Simulation summary

Crystal & Case & Method & Remark & Result \\
\hline
pristine GaAs(110) surface & reaction MoO2Cl2 → MoO2Cl* + Cl* (dissociative adsorption), lateral cell area of 1.35 nm² & transition-state theory on rev-vdW-DF2//r²SCAN+rVV10 & r2SCAN+rVV10 missed its lab check on barriers & log10 of the rate constant of crossing the barrier in s⁻¹ (from the adsorbed state, 100 °C) 8.6; log10 of the rate constant of crossing the barrier in s⁻¹ (from the adsorbed state, 200 °C) 9.3; log10 of the rate constant of crossing the barrier in s⁻¹ (from the adsorbed state, 300 °C) 9.9; log10 of the rate constant of crossing the barrier in s⁻¹ (from the adsorbed state, 400 °C) 10.2 \\
otherwise clean Si(001)-2×1 & reaction Ga(CH3)2* → GaCH3* + CH3* (decomposition of an adsorbed fragment; the group's CH3 moves to a surface Si atom that is three or more bonds from its site, and its Ga atom bonds to a surface Si atom that is two bonds from its site) at the two atoms of one dimer (Si-Ga(CH3)2 and Si-CH3), 2.36 nm² cell & transition-state theory on r²SCAN+rVV10 & this method missed its lab check on barriers; a state with two lone dangling bonds may have a lower, spin-polarized form & log10 of the rate constant of crossing the barrier in s⁻¹ (400 °C) 10.2; log10 of the rate constant of crossing the barrier in s⁻¹ (600 °C) 10.5; log10 of the rate constant of crossing the barrier in s⁻¹ (800 °C) 10.8; log10 of the rate constant of crossing the barrier in s⁻¹ (1000 °C) 10.9 \\
bare GaN(10-10) & reaction N2H4(g) → N2H3* + H* (dissociative adsorption; N2H3 goes to the Ga atom and H to the N atom) at two bonded surface atoms (bare Ga and bare N), lateral cell area of 1.32 nm² & transition-state theory on rev-vdW-DF2//r²SCAN+rVV10 & r2SCAN+rVV10 missed its lab check on barriers & log10 of the rate constant of crossing the barrier in s⁻¹ (from the adsorbed state, 700 °C) 10.2; log10 of the rate constant of crossing the barrier in s⁻¹ (from the adsorbed state, 900 °C) 10.7; log10 of the rate constant of crossing the barrier in s⁻¹ (from the adsorbed state, 1100 °C) 11.1 \\
amorphous SiO2 with 4.1 OH/nm² & reaction O-H* + O-SiHCl2* → (O)2SiHCl* + HCl (later ligand exchange; following O-H* + SiHCl3 → O-SiHCl2* + HCl; the grafted Si is bonded to one O of the surface), lateral cell area of 1.45 nm² & transition-state theory on HSE06-D3(BJ)//r²SCAN+rVV10 & r2SCAN+rVV10 missed its lab check on barriers; one patch of a glass that a learned potential made & log10 of the rate constant of crossing the barrier in s⁻¹ (100 °C) -3.4; log10 of the rate constant of crossing the barrier in s⁻¹ (200 °C) -0.3; log10 of the rate constant of crossing the barrier in s⁻¹ (300 °C) 1.8; log10 of the rate constant of crossing the barrier in s⁻¹ (400 °C) 3.2 \\
clean platinum (111) surface & reaction MoO2Cl* → MoO2* + Cl* (further dissociation; following MoO2Cl2 → MoO2Cl* + Cl*; the grafted Mo is bonded to three Pt of the surface), lateral cell area of 1.07 nm² & transition-state theory on rev-vdW-DF2//r²SCAN+rVV10 & not checked against measurements; its electronic state is in doubt & log10 of the rate constant of crossing the barrier in s⁻¹ (100 °C) 3.8; log10 of the rate constant of crossing the barrier in s⁻¹ (200 °C) 5.7; log10 of the rate constant of crossing the barrier in s⁻¹ (300 °C) 6.9; log10 of the rate constant of crossing the barrier in s⁻¹ (400 °C) 7.8 \\
Si(001)-(2×1) with all other surface sites capped by H & reaction Si3H8(g) → Si2H5* + SiH3* (dissociative adsorption) at the two atoms of one dimer (bare Ge and bare Ge), lateral cell area of 2.36 nm² & transition-state theory on r²SCAN+rVV10 & this method missed its lab check on barriers & log10 of the rate constant of crossing the barrier in s⁻¹ (from the adsorbed state, 800 °C) 9.4; log10 of the rate constant of crossing the barrier in s⁻¹ (from the adsorbed state, 1000 °C) 9.7 \\
amorphous HfO2 film surface carrying 6.7 fluorine atoms per nm² & ligand transfer F* + AlCl2(CH3) → Cl* + AlFCl(CH3), which hands Cl to a top Hf atom (originally bonded to 5 F and 1 O), A = 1.19 nm² per surface cell & transition-state theory on rev-vdW-DF2//r²SCAN+rVV10 & r2SCAN+rVV10 missed its lab check on barriers; a higher saddle may lie on the way; one patch of a glass that a learned potential made; the products lie above the transition state; the surface is metastable, as it has a lower form & log10 of the rate constant of crossing the barrier in s⁻¹ (from the adsorbed state, 150 °C) 6.6; log10 of the rate constant of crossing the barrier in s⁻¹ (from the adsorbed state, 250 °C) 7.7; log10 of the rate constant of crossing the barrier in s⁻¹ (from the adsorbed state, 350 °C) 8.5 \\
Ge(111) with a single hydrogen atom chemisorbed on each first-layer germanium atom & etch step (*Ge)GeI3 → *GeI + GeI2(g) (GeI2 leaving), 1.25 nm² slab model & transition-state theory on RPBE//r²SCAN+rVV10 & r2SCAN+rVV10 missed its lab check on barriers & log10 of the rate constant of crossing the barrier in s⁻¹ (25 °C) 0.7; log10 of the rate constant of crossing the barrier in s⁻¹ (250 °C) 5.9; log10 of the rate constant of crossing the barrier in s⁻¹ (600 °C) 8.7 \\
β-Si3N4(0001) with 6.0 surface NH2 and 6.0 surface NH species per square nanometre & reaction N-SiH2(NHtBu)* + NH3 → N-SiH2(NH2)* + tBuNH2 (co-reactant's ligand exchange; following N-H* + SiH2(NHtBu)2 → N-SiH2(NHtBu)* + tBuNH2; the grafted Si is bonded to one NH of the surface), lateral cell area of 1.50 nm² & transition-state theory on r²SCAN+rVV10 & this method missed its lab check on barriers & log10 of the rate constant of crossing the barrier in s⁻¹ (from the adsorbed state, 300 °C) -0.2; log10 of the rate constant of crossing the barrier in s⁻¹ (from the adsorbed state, 400 °C) 1.5 \\
Mo(110) whose terrace holds 8.0 F atoms per nm² & etch step *MoOF2 + *F → MoOF3(g) (the Mo is an adatom, and takes F from the terrace), A = 1.12 nm² per surface cell & transition-state theory on r²SCAN+rVV10 & not checked against measurements; a structure isn't fully relaxed; the products lie above the transition state & log10 of the rate constant of crossing the barrier in s⁻¹ (from the start of the path, 25 °C) 3.7; log10 of the rate constant of crossing the barrier in s⁻¹ (from the start of the path, 250 °C) 7.6; log10 of the rate constant of crossing the barrier in s⁻¹ (from the start of the path, 600 °C) 9.7 \\
NiAl(110) with 1.1 Br per nm² on its terrace & etch step *AlBr + *Br → AlBr2(g) (the Al is an adatom, and takes Br from the terrace), 0.92 nm² cell & transition-state theory on rev-vdW-DF2//r²SCAN+rVV10 & not checked against measurements; a higher saddle may lie on the way; the products lie above the transition state & log10 of the rate constant of crossing the barrier in s⁻¹ (25 °C) 10.7; log10 of the rate constant of crossing the barrier in s⁻¹ (250 °C) 11.5; log10 of the rate constant of crossing the barrier in s⁻¹ (600 °C) 11.8 \\
bare (0001) surface of α-Al2O3 & etch step SF4(g) → F (on 1 Al) + SF3 (near the surface, with no covalent bond to it), where the SF3 is held as a cation (SF4 breaking its S-F bond), 1.37 nm² slab model & transition-state theory on rev-vdW-DF2//r²SCAN+rVV10 & not checked against measurements & log10 of the rate constant of crossing the barrier in s⁻¹ (from the start of the path, 25 °C) 10.3; log10 of the rate constant of crossing the barrier in s⁻¹ (from the start of the path, 250 °C) 11.5; log10 of the rate constant of crossing the barrier in s⁻¹ (from the start of the path, 600 °C) 12.1 \\
clean iridium (111) surface & reaction NMe2* + H* → HNMe2 (ligand's removal by adsorbed hydrogen; following HNMe2 → NMe2* + H*), lateral cell area of 1.02 nm² & transition-state theory on rev-vdW-DF2//r²SCAN+rVV10 & not checked against measurements; the products lie above the transition state & log10 of the rate constant of crossing the barrier in s⁻¹ (100 °C) 5.6; log10 of the rate constant of crossing the barrier in s⁻¹ (200 °C) 7.3; log10 of the rate constant of crossing the barrier in s⁻¹ (300 °C) 8.4; log10 of the rate constant of crossing the barrier in s⁻¹ (400 °C) 9.1 \\
H-covered Ge(001)-(2×1) with one B atom as the other half of the first atom's dimer & reaction H* + H* → H2(g) (recombinative desorption) at neighbouring atoms of two dimers in one row (Ge-H and Ge-H), B with no H attached, in-plane cell area 2.56 nm2 & transition-state theory on rev-vdW-DF2//r²SCAN+rVV10 & r2SCAN+rVV10 missed its lab check on barriers & log10 of the rate constant of crossing the barrier in s⁻¹ (300 °C) 2.5; log10 of the rate constant of crossing the barrier in s⁻¹ (400 °C) 4.1; log10 of the rate constant of crossing the barrier in s⁻¹ (500 °C) 5.3 \\
fluorinated β-Ga2O3(010) with 11.6×10¹⁴ F/cm² & ligand transfer F* + AlCl(CH3)2 → Cl* + AlF(CH3)2, which hands Cl to a top Ga atom (originally bonded to 3 F and 2 O; already with 1 Cl in place of as many F), A = 1.37 nm² per surface cell & transition-state theory on HSE06-D3(BJ)//r²SCAN+rVV10 & r2SCAN+rVV10 missed its lab check on barriers; a higher saddle may lie on the way; the products lie above the transition state; the surface is metastable, as it has a lower form & log10 of the rate constant of crossing the barrier in s⁻¹ (from the adsorbed state, 150 °C) 6.5; log10 of the rate constant of crossing the barrier in s⁻¹ (from the adsorbed state, 250 °C) 7.7; log10 of the rate constant of crossing the barrier in s⁻¹ (from the adsorbed state, 350 °C) 8.5 \\
otherwise clean In0.5Ga0.5P(110) & reaction H* + H* → H2(g) (recombinative desorption) at two bonded surface atoms (Ga-H and P-H), 1.36 nm² cell & transition-state theory on HSE06-D3(BJ)//r²SCAN+rVV10 & r2SCAN+rVV10 missed its lab check on barriers; a higher saddle may lie on the way; one random arrangement of the alloy & log10 of the rate constant of crossing the barrier in s⁻¹ (400 °C) 1.1; log10 of the rate constant of crossing the barrier in s⁻¹ (550 °C) 3.3; log10 of the rate constant of crossing the barrier in s⁻¹ (700 °C) 4.9 \\
clean Si(001)-(2×1) with one Sb substituted at the closest like top-layer site that is not bonded to the reaction site & reaction Si2H6(g) → Si2H5* + H* (dissociative adsorption) at the two atoms of one dimer (bare Si and bare Si), lateral cell area of 2.36 nm² & transition-state theory on r²SCAN+rVV10 & this method missed its lab check on barriers & log10 of the rate constant of crossing the barrier in s⁻¹ (from the adsorbed state, 800 °C) 10.8; log10 of the rate constant of crossing the barrier in s⁻¹ (from the adsorbed state, 1000 °C) 10.9 \\
pristine TiN(100) surface & reaction ZnEt2 → ZnEt* + Et* (dissociative adsorption), lateral cell area of 1.16 nm² & transition-state theory on rev-vdW-DF2//r²SCAN+rVV10 & r2SCAN+rVV10 missed its lab check on barriers & log10 of the rate constant of crossing the barrier in s⁻¹ (from the adsorbed state, 100 °C) 3.3; log10 of the rate constant of crossing the barrier in s⁻¹ (from the adsorbed state, 200 °C) 5.3; log10 of the rate constant of crossing the barrier in s⁻¹ (from the adsorbed state, 300 °C) 6.7; log10 of the rate constant of crossing the barrier in s⁻¹ (from the adsorbed state, 400 °C) 7.6 \\
bare GaSb(110) & reaction Mg (adatom) + Ga (top layer) → Mg (top layer) + Ga (adatom) (an adatom's exchange into the top layer), lateral cell area of 1.58 nm² & transition-state theory on r²SCAN+rVV10 & not checked against measurements & log10 of the rate constant of crossing the barrier in s⁻¹ (400 °C) 6.5; log10 of the rate constant of crossing the barrier in s⁻¹ (550 °C) 7.7; log10 of the rate constant of crossing the barrier in s⁻¹ (700 °C) 8.5 \\